Simulation summary

| crystal | space group | case | theory | remark | result | measured |
|---|---|---|---|---|---|---|
| α-NaFeO2-type LiNiO2 | - | - | GGA-PBE | - | lattice constant a 2.896 Å; lattice constant c 14.20 Å; density 4.715 g/cm³; mean distance to the nearest neighbour 2.012 Å; shortest distance from O to its first shell of neighbours 1.973 Å; longest distance from O to its first shell of neighbours 2.130 Å | a = 2.887, c = 14.227 Å (O3 layered, rhombohedral), density = 4.78 g/cm³ |
| Co4KNaSe4 | C2/m, monoclinic | biaxially strained by -1.5% in the (001) plane | SevenNet-l3i5 (machine-learned potential) | - | energy relative to the unstrained cell 1.931 meV/atom; mean in-plane stress, positive in tension -1.084 GPa | - |
| ZrTi3O8 | P-4m2 | at 12 GPa | GFN1-xTB (tight binding) | - | volume 10.0 Å³/atom | - |
| Hf2O12Si3Zr | P1, triclinic | - | SevenNet-l3i5+D3(BJ) (machine-learned potential) | - | bulk modulus 38 GPa | - |
| chalcostibite-type CuSbSe2 | - | biaxially strained by -1.5% in the (001) plane | r²SCAN | - | longest distance from Cu to its first shell of neighbours 2.413 Å; strain normal to the (001) plane 1.420 % | - |
| Y2ScAlO6 | P4/mmm | at 10 GPa | GGA-PBEsol | - | lattice constant a 5.297 Å; lattice constant c 3.806 Å; density 5.376 g/cm³; mean distance to the nearest neighbour 1.994 Å; mean distance from the Y site to its 12 nearest neighbours 2.664 Å | - |
| BaO6SrTi2 | Fm-3m, cubic | - | HSE | doubtful: the cells may differ in a second way, such as a distortion that only some of them made, so their differences needn't come from the stated change | theoretical band gap 3.25 eV | Ba0.5Sr0.5TiO3 (alloy, Pm-3m): optical gap = 3.2 eV (film, spin-coated at 8000 rpm on Si, annealed at 850 C, Tauc plot from reflectance) |
| CCr2N3Ta2 | C2/m, monoclinic | - | GGA-PBE | - | density of states within about 0.2 eV of the Fermi level 0.373 states/eV per atom | - |